Computed values

Formula, Space group, System, Theory, Density of states within about 0.4 eV of the Fermi level [states/eV per atom]
AlS3Y4, "Cmmm, no. 65", "neutral Y self-interstitial, 32 atoms/cell", DFT-PBEsol, 0.438